First-principles data

Compound	System	Theory	Remark	Result
isolated Be⁰–Ga⁰ atom pair	vs. E_cm, classical scattering on the repulsive part of V(r), lowest state found	scalar-relativistic PBE0	not checked against measurements	momentum-transfer cross section (at 100 eV) 1.87 Å²; momentum-transfer cross section (at 300 eV) 0.981 Å²; momentum-transfer cross section (at 1000 eV) 0.410 Å²; momentum-transfer cross section (at 3000 eV) 0.160 Å²
an isolated pair of neutral K and Ga atoms	lowest electronic state found, classical scattering by the repulsive part of the potential, by centre-of-mass energy	scalar-relativistic ωB97M-V	not checked against measurements	momentum-transfer cross section (at 100 eV) 3.68 Å²; momentum-transfer cross section (at 300 eV) 2.08 Å²; momentum-transfer cross section (at 1000 eV) 1.05 Å²; momentum-transfer cross section (at 3000 eV) 0.517 Å²
an isolated pair of neutral Ar and I atoms	lowest electronic state found, classical scattering by the repulsive part of the potential, by centre-of-mass energy	scalar-relativistic CCSD(T)	not checked against measurements	momentum-transfer cross section (at 100 eV) 4.97 Å²; momentum-transfer cross section (at 300 eV) 2.92 Å²; momentum-transfer cross section (at 1000 eV) 1.44 Å²; momentum-transfer cross section (at 3000 eV) 0.696 Å²
isolated He⁰–Ge⁰ atom pair	vs. E_cm, classical scattering on the repulsive part of V(r), lowest state found	scalar-relativistic PBE0	not checked against measurements	momentum-transfer cross section (at 100 eV) 1.34 Å²; momentum-transfer cross section (at 300 eV) 0.635 Å²; momentum-transfer cross section (at 1000 eV) 0.240 Å²; momentum-transfer cross section (at 3000 eV) 0.0871 Å²
an isolated pair of neutral Os and Au atoms	lowest electronic state found, classical scattering by the repulsive part of the potential, by centre-of-mass energy	scalar-relativistic ωB97M-V	not checked against measurements	momentum-transfer cross section (at 100 eV) 5.56 Å²; momentum-transfer cross section (at 300 eV) 3.73 Å²; momentum-transfer cross section (at 1000 eV) 2.26 Å²; momentum-transfer cross section (at 3000 eV) 1.33 Å²
isolated K⁰–Fe⁰ atom pair	vs. E_cm, classical scattering on the repulsive part of V(r), lowest state found	scalar-relativistic MP2	not checked against measurements; far from CCSD(T), as second order isn't enough	momentum-transfer cross section (at 100 eV) 3.01 Å²; momentum-transfer cross section (at 300 eV) 1.80 Å²; momentum-transfer cross section (at 1000 eV) 0.965 Å²; momentum-transfer cross section (at 3000 eV) 0.461 Å²
an isolated pair of neutral La and W atoms	lowest electronic state found, classical scattering by the repulsive part of the potential, by centre-of-mass energy	scalar-relativistic CCSD(T)	not checked against measurements; less sure, as one determinant describes the pair poorly	momentum-transfer cross section (at 300 eV) 3.72 Å²; momentum-transfer cross section (at 1000 eV) 2.18 Å²
isolated Cd⁰–Hg⁰ atom pair	vs. E_cm, classical scattering on the repulsive part of V(r), lowest state found	scalar-relativistic CCSD(T)	not checked against measurements	momentum-transfer cross section (at 100 eV) 5.89 Å²; momentum-transfer cross section (at 300 eV) 3.83 Å²